DFT results

crystal  case  theory  remark  result
otherwise H-terminated Si(001)-(2×1)  reaction Ga(CH3)2* + H* → GaCH3* + CH4(g) (elimination from an adsorbed fragment; the group's CH3 leaves with the other site's H) at the two atoms of one dimer (Ge-Ga(CH3)2 and Ge-H), computational cell spanning 2.36 nm^2  HSE06-D3(BJ)//r²SCAN+rVV10  not checked against measurements  reaction energy (to the separated products) 0.72 eV; reaction energy (to the adsorbed products, before desorption) 0.53 eV; desorption energy of the gaseous product 0.19 eV
the reaction SiH2N(C(CH3)(NCH3))(CH3)* → Me-amd* + SiH2* on Co(0001)  Me-amd: N,N'-dimethylacetamidinate  optB88-vdW//rev-vdW-DF2  not checked against measurements  reaction energy (each species adsorbed separately) 0.05 eV
the reaction Ru(CH3CH(CH2)CH3)F4* → Ru(CH3C(CH2)CH3)F4* + H* on Al/Ru-terminated RuAl(110)  -  optB88-vdW//rev-vdW-DF2  this method puts whole depositions too far uphill  reaction energy (each species adsorbed separately) -0.44 eV
Ta(CH3)2(NH2)Cl2(ads) → Ta(CH3)2Cl2(ads) + NH2(ads) on ε-TaN(10-11) (N termination)  -  r²SCAN+rVV10//rev-vdW-DF2  this method puts whole depositions too far uphill; a bond is so stretched that an adsorbate may be little more than its pieces  reaction energy (each species adsorbed separately) -0.74 eV
CH3I* dissociation to CH3* and I* on Mo/Si-terminated t-MoSi2(110)  -  optB88-vdW//rev-vdW-DF2  not checked against measurements  reaction energy (each species adsorbed separately) -0.99 eV
surface reaction Rh(CH2CHCHCH2)* + O* ⟶ Rh(CH2CHCHCH)* + OH* on the Rh(100) slab  -  optB88-vdW//rev-vdW-DF2  this method puts whole depositions too far uphill  reaction energy (each species adsorbed separately) -0.01 eV
H-saturated 4H-SiC(000-1) with single-bilayer steps  reaction H(g) + H* → H2(g) (abstraction by a radical) at a surface Si atom at a step's edge, 2.62 nm² simulation cell  ωB97M-V//r²SCAN+rVV10  not checked against measurements  reaction energy (from the separated reactants to the adsorbed products, before desorption) -0.61 eV; desorption energy of the gaseous product 0.07 eV
CH3CHCH2(ads) → CH2CHCH2(ads) + H(ads) on Al/Cu-terminated θ-CuAl2(101)  -  r²SCAN+rVV10//rev-vdW-DF2  not checked against measurements; the surface itself rearranges  reaction energy (each species adsorbed separately) -0.22 eV